DFT results

When B1 O3 Pr1 (Pnma) is calculated with r²SCAN, the highest polar LO phonon frequency is 1403 cm-1.
When Nb1 O8 Sc1 Si2 (I-4m2) is calculated with r²SCAN, the highest polar LO phonon frequency is 1115 cm-1.
We ran r²SCAN on Cu2 Ge1 Se4 Sr1 (Ama2) and found that its highest polar LO phonon frequency is 284 cm-1.
When O4 V2 Zn1 (I41/a) is calculated with PBEsol+U, the highest polar LO phonon frequency is 669 cm-1.
When Bi1 O3 Sr1 (C2/c) is calculated with r²SCAN, the highest polar LO phonon frequency is 587 cm-1.
When Al4 S7 Sr1 (Pmn21) is calculated with r²SCAN, the highest polar LO phonon frequency is 552 cm-1.
When Ca1 Li1 N1 (Pnma) is calculated with r²SCAN, the highest polar LO phonon frequency is 591 cm-1.
When Ba1 Er2 Ni1 O5 (Immm) is calculated with r2SCAN+U and HSE06, the highest polar LO phonon frequency is 827 cm-1.
We ran r2SCAN and r2SCAN+rVV10 on Hg3 Mg1 Te4 (P-43m) and found that its highest polar LO phonon frequency is 256 cm-1.
When Cl6 Eu4 O1 (P63mc) is calculated with r2SCAN+rVV10 and HSE06, the highest polar LO phonon frequency is 407 cm-1.
We ran r2SCAN and r2SCAN+rVV10 on Ba2 Se4 Si1 (P21/m) and found that its highest polar LO phonon frequency is 451 cm-1.
We ran r²SCAN on H8 Li3 N4 Na1 (I-4) and found that its highest polar LO phonon frequency is 3486 cm-1.
We ran r²SCAN on Ge1 O6 Se2 (Pa-3) and found that its highest polar LO phonon frequency is 857 cm-1.
When HfPN3 (C2/c) is calculated with r²SCAN, the highest polar LO phonon frequency is 1162 cm-1.
We ran r2SCAN+U and HSE06 on Mn1 Ni1 O7 P2 (C2) and found that its highest polar LO phonon frequency is 1219 cm-1.
We ran r2SCAN+U and HSE06 on Ni2PdO4 (Cmmm) and found that its highest polar LO phonon frequency is 661 cm-1.
We ran r2SCAN and r2SCAN+rVV10 on Ba1 Ca1 O1 Sb2 Sr2 (I4mm) and found that its highest polar LO phonon frequency is 337 cm-1.
We ran r²SCAN on Mg2TiO4 (P4122) and found that its highest polar LO phonon frequency is 782 cm-1.
When N2 O1 Ti1 Zn2 (Cmc21) is calculated with r²SCAN, the highest polar LO phonon frequency is 846 cm-1.
We ran r²SCAN on Ag5 B1 F8 (I-4) and found that its highest polar LO phonon frequency is 1073 cm-1.
We ran r²SCAN on Ca1 Ge1 O12 S3 (R3c) and found that its highest polar LO phonon frequency is 1354 cm-1.
We ran r2SCAN+U and HSE06 on Ba1 Co1 O5 Te1 (C2/c) (remark: has imaginary modes) and found that its highest polar LO phonon frequency is 772 cm-1.
We ran r2SCAN and r2SCAN+rVV10 on GaAl3Sb4 (P-43m) and found that its highest polar LO phonon frequency is 341 cm-1.
When As2 Ca1 Sr1 (P-62m) is calculated with r2SCAN and r2SCAN+rVV10, the highest polar LO phonon frequency is 237 cm-1.
When Ca1 Mo2 O4 (Fd-3m) is calculated with PBEsol+U, the highest polar LO phonon frequency is 617 cm-1.
We ran r2SCAN and HSE06 on Co1 Na2 S2 (Ibam) and found that its highest polar LO phonon frequency is 346 cm-1.
We ran r²SCAN on Al2 Ca2 O9 Sn2 (Pbcn) and found that its highest polar LO phonon frequency is 908 cm-1.
When KSbS2 (C2/c) is calculated with r2SCAN and r2SCAN+rVV10, the highest polar LO phonon frequency is 346 cm-1.
When Bi1 Nb1 O6 Sr1 (P-31c) is calculated with r²SCAN, the highest polar LO phonon frequency is 644 cm-1.
We ran r²SCAN on Mg1 Mo3 S4 (P-1) and found that its highest polar LO phonon frequency is 446 cm-1.
When Al1 O6 Pt1 Ta1 (P42nm) is calculated with r²SCAN, the highest polar LO phonon frequency is 830 cm-1.
We ran r²SCAN on Ag1 I1 O4 (I41/a) and found that its highest polar LO phonon frequency is 807 cm-1.